Computed values

* monoclinic ZrO2 (P21/c), C on O's site, on the O site with 3 Zr neighbours at a mean 2.09 Å, net spin 0 μB at charge +4 and 1 μB at charge +3: r2SCAN (remark: it has rearranged away from the named sites; the host also self-traps holes; such energies were too low in their lab check) photon energy of vertical emission on hole capture at charge +3, if radiative 0.62 eV, vertical absorption energy for exciting a valence band electron to the defect at charge +4 2.89 eV
* WO2F adsorbed on Si-terminated tetragonal WSi2(112) precovered with 4.8 O per nm², 1.24 nm² cell: r2SCAN+rVV10//rev-vdW-DF2 (remark: the same calculation in rev-vdW-DF2 missed its lab check on clean surfaces; the surface itself rearranges) adsorption energy (negative values indicate binding) -4.63 eV, adsorption energy difference from the bare surface (positive if weaker) 0.45 eV
* Ge vacancy defect near the (001) Ge/GeO₂ interface, 7.9 Å into the Ge from interface 1, at a site bonded to 4 Ge: HSE06 (remark: one site in one model; one charge is only metastable; not converged with the cell's size; this method missed its lab check) E(+1/0) − EV, with EV of Ge -0.36 eV, distance of the (+1/0) trap level below EC of Ge 1.02 eV, (+1/0) charge transition level above the VBM of amorphous GeO₂ 3.17 eV, energy from the +1/0 transition level up to the amorphous GeO₂ CBM 2.02 eV, E(-2/-3) − EV, with EV of Ge 0.69 eV, distance of the (-2/-3) trap level below EC of Ge -0.02 eV
* clean Nb(110) surface after uptake of 13.0 Br atoms/nm², in-plane supercell area: 0.92 nm2: r2SCAN+rVV10 (remark: a rebuilt layer, which a real surface needn't reach) mean q_Bader(Nb) before modification, lifted surface Nb bonded to 4 added Br atoms -0.10 e, mean Bader charge of lifted surface Nb bonded to 4 Br from the added atoms, after modification 1.66 e
* corundum (Al₂O₃), Ga replacing Al adjacent to Y replacing Al (Ga_Al–Y_Al), most stable geometry for each charge state: r2SCAN (remark: not checked against measurements) relaxation volume at charge +1, Fermi level at the top of the valence band 16.8 Å³, relaxation volume ΔV_rel of the +1 charge state, Fermi energy at the conduction band edge 24.8 Å³
* gaseous GaMe(OSiH3), name: methyl(siloxo)gallium: binary-encounter-Bethe (BEB) theory on G0W0 levels//ωB97X-D3(BJ) (remark: not checked against measurements) electron ionization (EI) cross-section peak energy 74 eV
* the gas-phase reaction SiF4(thf) → SiF4 + THF, thf: tetrahydrofuran: PBE0-D3(BJ) sum of Wiberg-Mayer bond orders to the leaving ligand 0.25, k_rel (relaxed force constant) of the bond undergoing dissociation 14 N/m, electronic dissociation energy with fragments kept at their geometries in the reactant 89 kJ/mol
* wurtzite GaN, Ca replacing Ga adjacent to a Ga vacancy (Ca_Ga–V_Ga), N↑ − N↓ equivalent to 2 μB at q = +2 and 1 μB at q = +1: HISS (remark: the same atoms are lower as another defect; from an extrapolated curve; such barriers missed their lab check, and real ones can be far lower) classical barrier for electron capture at charge state +2 (configuration-coordinate diagram) 1.81 eV
* α-cristobalite SiO₂(101) with single silanols (one OH per surface Si) at 4.9 per nm², reaction O-MoCl4* + H2O2 → O-MoCl3(OOH)* + HCl (co-reactant's ligand exchange; following O-H* + MoCl5 → O-MoCl4* + HCl; the grafted Mo is bonded to one O of the surface), 1.63 nm² simulation cell: r2SCAN+rVV10 (remark: not checked against measurements) precursor-state adsorption energy before reaction (negative = bound) -1.15 eV, reaction energy for the lowest-energy site found, between separated reactants and separated products -0.43 eV
* diamond-cubic Ge (Fd-3m), N on Ge's site next to N on Ge's site, at the measured lattice, charge 0, D3d symmetry, local vibrational mode: the 2nd highest of 3, shared by the defect's N and N, 2-fold degenerate: RPBE (remark: the cell may be too small) harmonic wavenumber for a supercell of 64 lattice sites with single-k-point sampling 569 cm⁻¹
* wurtzite BeO (P63mc), B on Be's site, charge -1, B relaxed off the site: PBEsol (partly with r2SCAN force constants) + T-matrix (remark: not checked against measurements; the defect's scattering is probably a little low; a charged defect's resonance can depend on the cell's size) ν_res, lowest resonant scattering frequency of phonons, sharp or broad, from phase shifts 5.4 THz
* gaseous SeO2F, name: fluorodioxoselenium: binary-encounter-Bethe (BEB) theory on Hartree-Fock orbitals with an ωB97M-V threshold (remark: this method missed its lab check; its ionization threshold is unsure) maximum total electron-impact ionization cross section 6.09 Å²
* rhombohedral Sb2Te3 (R-3m), interstitial Co: r2SCAN+rVV10 (remark: a lower state may be missing; this charge state isn't settled) local magnetic moment on the Co atom in charge state +1, within its PAW sphere 1.77 μB
* amorphous ternary oxide containing indium and zinc in a mole ratio of 1 to 5, Zn atom (bonded to 3 O and 1 H; to 4 O without the defect; 1.78 Å from the defect) at an O vacancy holding one H (charge -1; as H on metal; the missing O was bonded to 4 Zn; nearest metals Zn at 1.9 Å, Zn at 1.9 Å, Zn at 2.0 Å, Zn at 2.5 Å and In at 3.0 Å): r2SCAN (remark: such values missed their lab check; a learned potential made the glass; it may ionize in a larger cell; metals trap two of the electrons, and in HSE06 such forms are almost never as stable as charge +1) electric quadrupole interaction constant C_Q(⁶⁷Zn) 23.0 MHz, electric-field-gradient (EFG) asymmetry η 0.24
* w-AlN, Os replacing Al (Os_Al), N↑ − N↓ equivalent to 2 μB at q = +3 and 1 μB at q = +2: r2SCAN (remark: such energies were too low in their lab check) vertical optical emission energy, conduction band to defect, charge +3 before capture 4.11 eV, vertical absorption energy for exciting a valence band electron to the defect at charge +3 0.80 eV
* diamond cubic Si (#227), substitutional B adjacent to substitutional Ga (B_Si–Ga_Si), N↑ − N↓ equivalent to 1 μB at q = -1 and 0 μB at q = -2: HSE06 (remark: the pair isn't bound at some charges; from an extrapolated curve; such values missed their lab check) ΔE_rel at q = -1, initial geometry q = -2 0.14 eV, mean number of phonons emitted (Huang–Rhys factor) on relaxing in charge state -1 from the charge -2 geometry 5.9